DFT results

| Formula | Space group | Case | Theory | Remark | Result |
|---|---|---|---|---|---|
| Mg2PbF6 | P-31m | - | PET-MAD-S 1.6 (machine-learned potential) | - | lowest optical phonon at the zone centre (negative if imaginary) 94.73 cm⁻¹ |
| cubic Co4TiV | F-43m | - | MACE-MPA-0 (machine-learned potential) | - | lowest optical phonon at the zone centre (negative if imaginary) 35.58 cm⁻¹ |
| trigonal CsMo2O8Sc | P-3m1 | - | MACE-MPA-0 (machine-learned potential) | - | lowest optical phonon at the zone centre (negative if imaginary) 26.42 cm⁻¹ |
| tetragonal Ge2HfRu2 | I4/mmm | - | SevenNet-l3i5 (machine-learned potential) | - | lowest optical phonon at the zone centre (negative if imaginary) 23.84 cm⁻¹ |
| AlB2-type B2Ta | - | - | optB88-vdW | - | lowest optical phonon at the zone centre (negative if imaginary) 387.6 cm⁻¹ |
| hexagonal BFe6Si2 | P-62m | - | PET-OMat-S (machine-learned potential) | - | lowest optical phonon at the zone centre (negative if imaginary) 93.27 cm⁻¹ |
| tetragonal Al6IrY | P4/mmm | - | SevenNet-0 (machine-learned potential) | - | lowest optical phonon at the zone centre (negative if imaginary) 36.70 cm⁻¹ |
| Mn2FeRh2CoAl2 | P-4m2 | - | PET-OMat-S (machine-learned potential) | - | lowest optical phonon at the zone centre (negative if imaginary) 114.6 cm⁻¹ |
| tetragonal Au3Sb4Sr2Zr | P-4m2 | - | MACE-MPA-0 (machine-learned potential) | - | lowest optical phonon at the zone centre (negative if imaginary) 19.30 cm⁻¹ |
| Ga5P2As2Sb | C2 | - | GFN1-xTB (tight binding) | - | lowest optical phonon at the zone centre (negative if imaginary) 66.16 cm⁻¹ |
| orthorhombic Ba3C | Cmme | - | MACE-MPA-0 (machine-learned potential) | doubtful: it relaxed to a cell whose proportions differ from the given one's by over 8% | lowest optical phonon at the zone centre (negative if imaginary) -33.64 cm⁻¹ |
| monoclinic GaO6V2 | C2/m | - | SevenNet-l3i5 (machine-learned potential) | - | lowest optical phonon at the zone centre (negative if imaginary) -293.3 cm⁻¹ |
| La2Ir3Pd4 | Fmmm | - | MACE-MPA-0 (machine-learned potential) | - | lowest optical phonon at the zone centre (negative if imaginary) 38.13 cm⁻¹ |
| cubic Cu2NiTi | F-43m | - | MACE-MPA-0 (machine-learned potential) | - | lowest optical phonon at the zone centre (negative if imaginary) 133.7 cm⁻¹ |
| orthorhombic AsCaMgPSr | Cmc21 | - | PET-OMAD-S+D3(BJ) (machine-learned potential) | - | lowest optical phonon at the zone centre (negative if imaginary) 81.76 cm⁻¹ |
| Nb8Pt | Fmmm | - | PBEsol | - | lowest optical phonon at the zone centre (negative if imaginary) 107.9 cm⁻¹ |
| orthorhombic Ce5IrLaSe2 | Amm2 | - | MACE-MPA-0 (machine-learned potential) | - | lowest optical phonon at the zone centre (negative if imaginary) 33.01 cm⁻¹ |
| rhombohedral BaCa2CdMgZn2 | R3m | - | HSE06 | - | lowest optical phonon at the zone centre (negative if imaginary) 49.09 cm⁻¹ |
| PtS6Sn2 | - | atomically thin sheet | r²SCAN | - | lowest optical phonon at the zone centre (negative if imaginary) 62.12 cm⁻¹ |
| triclinic C2F6Hg2O6S2 | P-1 | external pressure of 1.5 GPa | SevenNet-0+D3(BJ) (machine-learned potential) | - | lowest optical phonon at the zone centre (negative if imaginary) 31.82 cm⁻¹ |
| tetragonal Al4Mn2Sc | I4/mmm | - | PBEsol | - | lowest optical phonon at the zone centre (negative if imaginary) 156.6 cm⁻¹ |
| rhombohedral HfMo2N4Zr | R3m | - | PET-OMat-S (machine-learned potential) | - | lowest optical phonon at the zone centre (negative if imaginary) 80.94 cm⁻¹ |
| tetragonal CdPb3Se4 | I4/mmm | - | PBEsol | - | lowest optical phonon at the zone centre (negative if imaginary) -26.64 cm⁻¹; reflectance at 589 nm 56.68 %; refractive index at 589 nm 5.177; refractive index at 193 nm 1.166; extinction coefficient at 193 nm 1.577 |
| hexagonal AuIn3La3Pt2 | P-62m | - | r²SCAN | - | lowest optical phonon at the zone centre (negative if imaginary) 59.99 cm⁻¹ |
| Co2NiSn | P4/mmm | - | r²SCAN | - | lowest optical phonon at the zone centre (negative if imaginary) 126.7 cm⁻¹ |
| rhombohedral Al4MnPd2 | R-3m | - | PET-OMat-S (machine-learned potential) | - | lowest optical phonon at the zone centre (negative if imaginary) 88.20 cm⁻¹ |
| CBr2Te4 | Pna21 | - | rVV10 | - | lowest optical phonon at the zone centre (negative if imaginary) 11.50 cm⁻¹ |
| monoclinic Co2Mn3Ni4Pt3 | P2/m | - | PET-OMat-S (machine-learned potential) | - | lowest optical phonon at the zone centre (negative if imaginary) 53.16 cm⁻¹ |
| rhombohedral Ag3Cu2NiSb2 | R3m | - | SevenNet-l3i5 (machine-learned potential) | - | lowest optical phonon at the zone centre (negative if imaginary) -40.31 cm⁻¹ |
| monoclinic C8H6N2S6 | P21/c | - | PET-OMat-S+D3(BJ) (machine-learned potential) | - | lowest optical phonon at the zone centre (negative if imaginary) 42.79 cm⁻¹ |
| tetragonal Fe7Ni | I4/mmm | - | EAM (force field) | - | lowest optical phonon at the zone centre (negative if imaginary) 154.4 cm⁻¹ |
| tetragonal InPdSn4 | P4/mmm | - | PET-OMAD-S (machine-learned potential) | - | lowest optical phonon at the zone centre (negative if imaginary) 40.11 cm⁻¹ |